Calculated properties

- Tl2Ag2USe4 (space group C2/m): r2SCAN+rVV10 Ag–Se nearest-neighbor distance 2.64 Å, U–Se nearest-neighbor distance 2.84 Å, Tl–Se nearest-neighbor distance 3.14 Å
- TlPaCl6 (space group C2/m): r2SCAN+rVV10 Pa–Cl nearest-neighbor distance 2.55 Å, Tl–Cl nearest-neighbor distance 3.31 Å
- KPbSnBr5 (space group C2/c): r2SCAN+rVV10 Sn–Br nearest-neighbor distance 2.74 Å, Pb–Br nearest-neighbor distance 2.98 Å, K–Br nearest-neighbor distance 3.26 Å
- Np2OCl8 (space group Immm): r2SCAN+rVV10 Np–O nearest-neighbor distance 2.03 Å, Np–Cl nearest-neighbor distance 2.46 Å
- Fr2TlYF6 (space group Fm-3m): DFT-r2SCAN Y–F nearest-neighbor distance 2.17 Å, Tl–F nearest-neighbor distance 2.68 Å, Fr–F nearest-neighbor distance 3.44 Å
- Na3VO2(HIO6)·5H2O (space group P-1): r2SCAN+rVV10 H–O nearest-neighbor distance 0.97 Å, V–O nearest-neighbor distance 1.62 Å, I–O nearest-neighbor distance 1.81 Å, Na–O nearest-neighbor distance 2.28 Å
- NaGaO2 (space group Pbca): DFT-r2SCAN Ga–O nearest-neighbor distance 1.84 Å, Na–O nearest-neighbor distance 2.27 Å
- Ce2PH2I (space group P-3m1): DFT-r2SCAN Ce–H nearest-neighbor distance 2.38 Å, Ce–P nearest-neighbor distance 2.95 Å, H–I nearest-neighbor distance 3.27 Å
- Sr5YS6 (space group C2/m): r2SCAN+rVV10 Y–S nearest-neighbor distance 2.83 Å, Sr–S nearest-neighbor distance 2.95 Å
- Sc3B4 (space group Immm): DFT-r2SCAN nearest-neighbour B–B distance 1.82 Å, Sc–B nearest-neighbor distance 2.50 Å
- PdPt2Zn4 (space group I4/mmm): DFT-r2SCAN Pd–Zn nearest-neighbor distance 2.60 Å, Pt–Zn nearest-neighbor distance 2.60 Å
- Ho2Co3Si5 (space group C2/c): DFT-r2SCAN Co–Si nearest-neighbor distance 2.24 Å, Ho–Si nearest-neighbor distance 2.83 Å
- Sc4CoRhCu2 (space group R-3m): DFT-r2SCAN Sc–Cu nearest-neighbor distance 2.73 Å, Sc–Co nearest-neighbor distance 2.76 Å, Sc–Rh nearest-neighbor distance 2.79 Å
- barium hexafluoroarsenate (space group P-1): r2SCAN+rVV10 As–F nearest-neighbor distance 1.69 Å, Ba–F nearest-neighbor distance 2.78 Å
- La8As3NS3 (space group R-3m): r2SCAN+rVV10 La–N nearest-neighbor distance 2.68 Å, La–S nearest-neighbor distance 2.96 Å, La–As nearest-neighbor distance 2.99 Å
- LiTl2TaS4 (space group C2): r2SCAN+rVV10 Ta–S nearest-neighbor distance 2.27 Å, Li–S nearest-neighbor distance 2.43 Å, Tl–S nearest-neighbor distance 3.04 Å
- Tl4SeS2 (space group Cmcm): r2SCAN+rVV10 Tl–S nearest-neighbor distance 2.56 Å, Tl–Se nearest-neighbor distance 2.71 Å
- C30H26CuN4O4 (space group P-1): r2SCAN+rVV10 N–H nearest-neighbor distance 1.03 Å, H–C nearest-neighbor distance 1.08 Å, C–O nearest-neighbor distance 1.25 Å, N–C nearest-neighbor distance 1.33 Å, nearest-neighbour C–C distance 1.39 Å, Cu–O nearest-neighbor distance 1.96 Å
- Zr4In (space group Imma): DFT-r2SCAN nearest-neighbour Zr–Zr distance 2.87 Å, Zr–In nearest-neighbor distance 3.10 Å
- Ag2MnAlTe4 (space group I-4): r2SCAN+rVV10 Al–Te nearest-neighbor distance 2.62 Å, Mn–Te nearest-neighbor distance 2.67 Å, Ag–Te nearest-neighbor distance 2.75 Å
- V2Pd9Au (space group P4/mmm): DFT-r2SCAN V–Pd nearest-neighbor distance 2.65 Å, nearest-neighbour Pd–Pd distance 2.72 Å, Pd–Au nearest-neighbor distance 2.75 Å
- ordered Cs0.5Li0.5LaTe2 (space group Cmcm): r2SCAN+rVV10 Li–Te nearest-neighbor distance 2.74 Å, La–Te nearest-neighbor distance 3.19 Å, Cs–Te nearest-neighbor distance 3.74 Å
- Li2ZnF4 (space group C2/m): DFT-r2SCAN Li–F nearest-neighbor distance 1.82 Å, Zn–F nearest-neighbor distance 2.00 Å
- Sc5Zn2Sn (space group I4/mcm): DFT-r2SCAN Sc–Zn nearest-neighbor distance 2.81 Å, Sc–Sn nearest-neighbor distance 3.02 Å